Calculated properties

| crystal | symmetry | method | result |
|---|---|---|---|
| BaHBrCl | Pm | PET-OMat-S (machine-learned potential) | volume 28.0 Å³/atom |
| Yb6LuScO2 | Fm-3m | MACE-MPA-0 (machine-learned potential) | shear modulus (Hill average) 14.37 GPa; Young's modulus (Hill average) 38.84 GPa; elastic constant C11 50.72 GPa; elastic constant C12 40.04 GPa; elastic constant C44 27.15 GPa; Poisson's ratio (Hill average) 0.351 |